Crystal & Case & Method & Remark & net growth per cycle (GPC) of Rh at 200 °C [atoms/nm²] & net growth per cycle (GPC) of Rh at 300 °C [atoms/nm²] & net growth per cycle (GPC) of Rh at 400 °C [atoms/nm²] \\
\hline
RhCp(C2H4)2/H2O2 thermal ALD process for Rh on Rh(111) & doses: 10 Pa for 2 s then 100 Pa for 10 s, with 5 s purges & a mean-field microkinetic model on optB88-vdW//rev-vdW-DF2 (worse than guessing on published processes) & this model missed its lab check; depends on steps whose barriers are unknown; the model has no sink for the precursor's carbon, so any that stays limits growth; self-limited growth & 2.2 & 2.9 & 3.7 \\